Computed values

Formula; Space group; Case; Functional; Remark; Result
the sublimation 1/2 Mo2Cl10(s) → MoCl5(g); -; molecular crystal, space group Pnma, 4 formula units per primitive cell; rev-vdW-DF2; "this method missed its lab check on differences between like compounds; probably too high, as the crystal has no thermal expansion or disorder; the crystal's vibrations may need more k-points; the crystal's electronic state is unsure"; sublimation entropy at 298 K and 1 bar 193 J/(mol K)
baddeleyite-type HfO2; -; Hf_i defect, total magnetization (μB): 1 for q = +1, 0 for q = 0, metastable minimum for q = 0; r2SCAN meta-GGA; "the host also self-traps holes; such energies were too low in their lab check"; vertical emission energy if radiative (hole capture at charge 0) 3.13 eV
gaseous P(vinyl)3; -; name: trivinylphosphine; binary-encounter-Bethe (BEB) theory on Hartree-Fock orbitals with an ωB97M-V threshold; not checked against measurements; "electron-impact ionization rate coefficient (Maxwellian electrons, kT = 2 eV) 7.5e-16 m³/s; electron-impact ionization rate coefficient (Maxwellian electrons, kT = 3 eV) 5e-15 m³/s; electron-impact ionization rate coefficient (Maxwellian electrons, kT = 5 eV) 2.8e-14 m³/s; electron-impact ionization rate coefficient (Maxwellian electrons, kT = 10 eV) 1.3e-13 m³/s"
Si; -; As_Si–Ga_Si, charge 0, atom: Ga with 3 Si at 2.38 Å and 1 As at 2.49 Å, part of the defect; r2SCAN ΔSCF; "such values missed their lab check, which had only other elements; one k-point can split like atoms by about 0.3 eV"; "core-level Ga 2p binding-energy shift (relative to Ga on Si's site at charge -1) 0.71 eV; initial-state part of the Ga 2p shift (relative to Ga on Si's site at charge -1) 0.62 eV; final-state (screening) part of the Ga 2p shift (relative to Ga on Si's site at charge -1) 0.09 eV"
interstitial Cl in amorphous Ga2O3; -; at a site where it rests at charge -1 as a chloride ion, with Cl bonded to Ga at 2.31 Å, Ga at 2.35 Å, Fermi level at the conduction band minimum, against ½Cl2; HSE06 (relaxed in HSE06); "a learned potential made the glass; not checked against measurements; one site in one model"; formation energy (charge -1) -1.47 eV
AlN; -; Be_Al–V_Al, total magnetization (μB): 1 for q = +1, 0 for q = 0, metastable minimum for q = 0; r2SCAN meta-GGA; "the same atoms are lower as another defect; such barriers missed their lab check, and real ones can be far lower"; "classical capture barrier from the configuration-coordinate curves (hole capture at charge 0) 0.17 eV; Marcus capture barrier (hole capture at charge 0) 0.11 eV"
reaction Rh(CH2CHCHCH2)Cp(g) + 47/2 H2O2(g) → Rh(s) + 9 CO2(g) + 29 H2O(g); -; -; ωB97M-V with measured sublimation enthalpies; this method missed its lab check; reaction enthalpy at 298 K -78.26 eV
wurtzite-type AlN with magnesium substituted on 12.5% and tin on 12.5% of the cation sites; -; relaxed lattice parameters and positions (zero stress), one Al36Mg6Sn6N48 SQS, no configurational averaging; GGA-PBEsol; -; "static permittivity perpendicular to c (at fixed strain) 9.08; static permittivity along c (at fixed strain) 10.93"
GaN; -; As_N–H_i, total magnetization (μB): 1 for q = 0, 0 for q = -1, metastable minimum for q = 0; HISS; "one charge is never the lowest (negative U); such values missed their lab check"; "relaxation energy (charge 0, from the geometry of charge -1) 0.66 eV; Huang Rhys factor (charge 0, from the geometry of charge -1) 16; effective phonon energy (charge 0, along the 0/-1 configuration coordinate) 37 meV; relaxation energy (charge -1, from the geometry of charge 0) 1.10 eV; Huang Rhys factor (charge -1, from the geometry of charge 0) 22; effective phonon energy (charge -1, along the 0/-1 configuration coordinate) 47 meV"
zinc-blende InP; F-43m; interstitial H, in its lowest form at each charge; HSE06 hybrid DFT; -; "transition level above the valence band top at a hydrostatic volume change of -1.5% (+1/-1) 1.275 eV; transition level above the valence band top at -2% biaxial strain in the (001) plane in the most favourable orientation (+1/-1) 1.201 eV; transition level above the valence band top at -1% strain under uniaxial stress along [110] in the most favourable orientation (+1/-1) 1.255 eV"
amorphous SiO2 with 4.1 Si-CH3 per nm²; -; "Si atom (in a molecule with no bond to the surface; bonded to 3 O and C) of intact adsorbed Si(nPr)(OMe)3, coverage 0.69 per nm²"; r2SCAN+rVV10; one small patch, and a learned potential made the glass; "shortest bond length Si-O 1.63 Å; longest bond length Si-O 1.64 Å; bond length Si-C 1.85 Å; height above the adsorbate-free surface's top heavy atom 1.1 Å"
InGaZnO4 with an amorphous structure; -; O atom (neighbours Zn at 1.94 Å (which has 4 O), Zn at 2.08 Å (6 O), In at 2.10 Å (6 O), Zn at 2.13 Å (5 O)), undefected host, quenched structure no. 7, broadening width 1 eV, energies corrected to reproduce the experimental peak in ZnO; r2SCAN with a full core hole; "not checked against measurements; a learned potential made the glass"; "peak cross-section of the O K-edge absorption (1st of 4 peaks) 1.03 Mb; peak cross-section of the O K-edge absorption (2nd of 4 peaks) 0.84 Mb; peak cross-section of the O K-edge absorption (3rd of 4 peaks) 0.76 Mb; peak cross-section of the O K-edge absorption (4th of 4 peaks) 0.44 Mb"
Ta; Im-3m; In on Ta's site at the top of the slip by 1/2[1-11] on (110); r2SCAN meta-GGA; -; "Bader charge of In (on the site nearest the fault plane) -0.64 e; distance from In to its nearest atom (on the site nearest the fault plane) 2.906 Å; Bader charge of In (far from the fault) -0.65 e; distance from In to its nearest atom (far from the fault) 2.946 Å; relaxation volume (far from the fault) 3.0 Å³"
ferroelectric LiTaO3; R3c; interstitial W; G0W0 from r2SCAN + r2SCAN relaxation energies; "a lower state may be missing; spin-orbit coupling matters here, and is left out; less sure for a partly filled d or f shell; an unsure finite-size correction; the host's gap is unsure; the guest may have taken a host atom's site; not converged with the cell's size; not checked against measurements"; transition level above valence band (+6/+5) 3.17 eV
gaseous GaMe3(C2H4); -; name: (ethylene)trimethylgallium; CCSD(T)//ωB97X-D3(BJ); not checked against measurements; "vertical ionization energy 9.28 eV; adiabatic ionization energy 8.24 eV; adiabatic electron affinity 0.37 eV; anion vertical detachment energy 1.72 eV"
Al/Ni-terminated NiAl(110) surface with adsorbed Ni(CH3CH(CH2)NC(CH3)NCH(CH3)CH3); -; -; RPBE//rev-vdW-DF2; the same calculation in rev-vdW-DF2 missed its lab check; formation energy (against Ni(s), CH4(g), NH3(g) and H2(g)) 10.02 eV